compound  case  theory  remark  Bader charge of the Sn atom [e]  sum of the Bader charges of the ligands [e]  outward shift of the Sn atom [Å]  smallest bond length linking the tin atom to the surface [Å]  number of remaining Sn–surface bonds
SnF4(001) surface  top Sn atom (originally bonded to 6 F) carrying 2 C2H5 (the surface has 2 F fewer), 1.65 nm² supercell  r²SCAN+rVV10  a state may be metastable  2.30  -0.31  0.37  2.05  3